DFT results

crystal; space group; system; functional; remark; enthalpy relative to the C2/m phase [meV/atom]
CrBr2; P42/mnm; at 3 GPa; DFT-PBE; doubtful: it includes the strain energy of another functional's geometry; -9.83
Al2O3; R3m, rhombohedral; at 7.5 GPa; RPBE; doubtful: it includes the strain energy of another functional's geometry; 51.81